Calculated properties

crystal	space group	case	theory	calculated E_g [eV]
PbSiC₂	No. 156	-0.5% biaxial strain in the (10-10) plane	GW (G₀W₀@PBE)	1.18